First-principles data

| Compound | Space group | Theory | Calculated electronic band gap [eV] |
|---|---|---|---|
| BeCu2GeSe2S2 | C2 | r²SCAN | 0.38 |
| Cs2SrCaBr6 | Fm-3m, #225 | HSE | 5.46 |